DFT results

Formula, Space group, Case, Functional, Remark, Result
InGaZnO4 (R3m) with Lu on 25% of the Ga sites (3.1×10²¹ cm⁻³), -, "crystal with Ga and Zn in separate layers, periodic array of neutral dopants, at the undoped r2SCAN lattice, no spin-orbit coupling", HSE06 on r2SCAN geometries, this method missed its lab check, computed change in the band gap on doping (between the host-like band edges) 0.166 eV
the aqueous cleavage of the Ge-O bond of GeH(GeH3)2-OH (a cluster model of germanium) by H2O2 (keeping its O-O bond), -, "3 further explicit waters, etchant at 1 mol/L, associative path", LC-ωPBE-D3(BJ)/SMD//B3LYP-D4, this method missed its lab check, "Gibbs energy barrier at 25 °C (largest rise from the reactants or any minimum reached first) 98.6 kJ/mol; log10 of the Eyring rate per bond in s⁻¹ (25 °C, 1 mol/L of etchant) -4.5"
amorphous In-Zn oxide (In:Zn = 1:3), -, "Zn atom (bonded to 4 O; to 5 O without the defect; 2.59 Å from the defect) at an O vacancy (charge 0; the missing O was bonded to 2 In and 2 Zn; nearest metals Zn at 1.5 Å, In at 1.9 Å, In at 2.4 Å, Zn at 2.6 Å and Zn at 3.0 Å)", LAK on r2SCAN geometries, such values missed their lab check; a learned potential made the glass; it may ionize in a larger cell; includes a lasting rearrangement of the glass, quadrupole coupling C_Q of ⁶⁷Zn 22.2 MHz
an adlayer of CH3 on Ru/Si-terminated CsCl-type RuSi(110), -, 0.97 nm² cell, optB88-vdW//rev-vdW-DF2, not checked against measurements, mean adsorption energy per adsorbate (negative if bound) (1.0 per nm²) -1.80 eV; mean adsorption energy per adsorbate (negative if bound) (4.1 per nm²) -1.84 eV; mean adsorption energy per adsorbate (negative if bound) (6.2 per nm²) -1.79 eV; mean adsorption energy per adsorbate (negative if bound) (7.2 per nm²) -1.81 eV; mean adsorption energy per adsorbate (negative if bound) (8.2 per nm²) -1.77 eV; mean adsorption energy per adsorbate (negative if bound) (9.3 per nm²) -1.67 eV
amorphous SiCN:H with a hydrogen content of 39 at.% (simulation cell Si36N22C28H54), -, "reaction Si-H + HF → Si-F + H2 of one molecule with one Si-H bond, single site chosen for low TS energy, bond length: 1.49 Å, attacked Si coordination: 1 H + 2 N + 1 C, leaving H coordination: 1 Si", r2SCAN+rVV10, "barely checked against measurements; the glass is a bond-switching model; other bonds change too; probably about 0.2 eV too low, to judge by coupled cluster on molecules; the highest of 2 saddles", transition-state energy (relative to the free gas and the empty glass) 0.50 eV; activation barrier (from the molecule's lowest state beside the bond) 0.92 eV
thermal ALD recipe for NiSi2 on silicon-terminated NiSi2(111) with Ni(iPr-dad)2 dosed before SiH3CH3, -, "doses: 10 Pa for 2 s then 100 Pa for 10 s, with 5 s purges, iPr-dad: 1,4-diisopropyl-1,4-diazabutadiene", a mean-field microkinetic model on rev-vdW-DF2 (worse than guessing on published processes), "this model missed its lab check; growth from the precursor alone may be false; the model has no sink for the precursor's carbon, so any that stays limits growth; saturation is unsure, as dense layers rebuild the surface; no growth of NiSi2, with solid Si3N4 favoured; that may be false, as this functional puts deposition too far uphill; not yet steady", net Ni growth per cycle (100 °C) 0.00 atoms/nm²; net Si growth per cycle (100 °C) 0.0071 atoms/nm²
the reaction Ti(N(CH3)2)2Cl* + Al(CH3)2Cl2* → Ti(N(CH3)2)2(CH3)Cl* + Al(CH3)Cl2* on Al-terminated γ-TiAl(110), -, -, r2SCAN+rVV10//rev-vdW-DF2, this method puts whole depositions too far uphill; the slab's lower magnetic state isn't used, reaction energy (each species adsorbed separately) -0.34 eV
α-quartz SiO2, P3221, "Sn at the Si position adjacent to a missing O atom, total magnetic moment 0 μB for q = +2 and 1 μB for q = +1", HSE06, it has rearranged away from the named sites; one charge is never the lowest (negative U); an unsure charge correction; one vibration describes it poorly; such values missed their lab check, "Huang Rhys factor (charge +2, from the geometry of charge +1) 84; effective phonon energy (charge +2, along the +2/+1 configuration coordinate) 20 meV; Huang Rhys factor (charge +1, from the geometry of charge +2) 120; effective phonon energy (charge +1, along the +2/+1 configuration coordinate) 22 meV"
non-crystalline TiO2 with 4.1 surface OH groups per square nanometer, -, "reaction OH* + BuPO3H2 → O2P(OH)Bu* + H2O (BuPO3H2 = butylphosphonic acid), surface cell area 1.46 nm²", r2SCAN+rVV10, not checked against measurements; one patch of a glass that a learned potential made; other bonds change too; the path is probably at a poor site, reaction energy (from the separated reactants to the adsorbed products) -1.79 eV; reaction energy (from the separated reactants to the separated products) -1.49 eV; desorption energy of the gaseous product 0.30 eV
amorphous Ga2O3, -, "O atom (neighbours Ga at 1.79 Å (which has 4 O), Ga at 1.79 Å (4 O)), quenched structure 2, no defects, broadening of 1 eV, energy axis shifted so the ZnO peak matches experiment", r2SCAN with half a core hole, not checked against measurements; a learned potential made the glass, peak cross-section of the O K-edge absorption (1st of 4 peaks) 1.29 Mb; peak cross-section of the O K-edge absorption (2nd of 4 peaks) 0.82 Mb; peak cross-section of the O K-edge absorption (3rd of 4 peaks) 0.71 Mb; peak cross-section of the O K-edge absorption (4th of 4 peaks) 0.56 Mb
dissociative electron attachment to gas-phase SbHF2 yielding SbF2⁻ + H, -, -, B2GP-PLYP-D3(BJ)//ωB97X-D3(BJ), not checked against measurements, thermochemical threshold energy at 0 K 1.27 eV
bare Mo(110) versus amorphous Si3N4 with 4.3 NH2 and 4.3 NH per nm², -, "initial uptake of bis(ethylbenzene)molybdenum after the inhibitor bis(dimethylamino)dimethylsilane (100 Pa; a layer with a one-molecule gap in each cell wherever it stays), under 10 Pa of precursor", transition-state theory on rev-vdW-DF2//r2SCAN+rVV10 (no better than guessing on published processes), "this method missed its lab check on sticking probabilities; first steps on ideal surfaces, not a film's selectivity; one patch of a glass that a learned potential made; the slab has a lower form; this approach missed its lab check on selectivity; uptake on Mo(110) may be too high; uptake on Si3N4 is rough", log10 of the uptake rate on Mo(110) over that on Si3N4 (150 °C) 19.3; log10 of the uptake rate on Mo(110) over that on Si3N4 (250 °C) 16.9; log10 of the uptake rate on Mo(110) over that on Si3N4 (350 °C) 15.3